Compound & Symmetry & Case & experiment & Functional & Theoretical band gap Eg [eV] \\
\hline
C5P4 & R3c & under 0.5 GPa pressure & - & HSE06+D3(BJ) & 3.26 \\
Ta2Si & P-3m1 & -1% biaxial strain in the (10-10) plane & unstrained Ta2Si (I4/mcm): band gap 0 eV (metallic, no gap) & r²SCAN+rVV10 & 0.00 \\
ZnHg2PbTe4 & P-4m2 & - & - & HSE06 hybrid DFT & 0.79 \\
Pb5Se3Te2 & C2/m & - & - & HISS+SOC & 0.28 \\
CdGeTeO6 & P312 & - & - & DFT-LDA & 1.93 \\
CdLi2I4 & Cmmm & - & - & HSE06 hybrid DFT & 3.16 \\
TaHfScO6 & P42nm & - & - & DD-r²SCANH & 5.82 \\
In2ScN3 & P-3m1 & - & - & WC & 1.06 \\
NbLa2KO6 & C2/m & (010) in-plane biaxial strain of +3% & - & DFT (PBEsol) & 3.69 \\
TiSc2SiC & P4/mmm & in the unit cell of Sc2TiGaC & - & r2SCAN meta-GGA & 0.00 \\
GaCaH5 & P21 & (001) in-plane biaxial strain of +2% & - & HSE06 hybrid DFT & 3.35 \\
GaAuZr2 & Pmm2 & - & - & r2SCAN meta-GGA & 0.00 \\